First-principles data

r2SCAN+rVV10 predicts that fluorinated α-Al2O3(0001) (5.1 nm⁻² terminal F, 5.1 nm⁻² bridging F) with adsorbed H2S (0.73 intact molecules per nm²) has a shortest bond from adsorbate S to surface Al of 2.51 Å and a largest change in S-H bond length on adsorption of 0.004 Å.